First-principles data

Hf3Pt4Si4 (space group No. 12), point defect Ge_Si (next to 3 Hf and 6 Pt), site fraction 1/12 by DFT (PBEsol) → density of states within about 0.4 eV of the Fermi level 0.320 states/eV per atom
Zr2TiVN4 (space group No. 160), point defect Cr_V, site fraction 1/4 by r2SCAN meta-GGA (remark: doubtful: the cells may be in different spin or electronic states, so their differences needn't come from the stated change) → substitution energy 0.00 eV